Computed values

Task: estimate the HSE06 on r2SCAN geometries result for an O atom (bonded to 2 In and 1 Ga; 2.81 Å from the defect) at an O vacancy (charge +2; the missing O was bonded to 2 In and 1 Ga; nearest metals Ga at 2.1 Å, In at 2.5 Å, In at 2.5 Å, Ga at 2.6 Å and Ga at 3.3 Å) in glassy InGaZnO4 (remark: such values missed their lab check; a learned potential made the glass).
Answer: ¹⁷O quadrupole coupling C_Q (eQV_zz/h) 4.18 MHz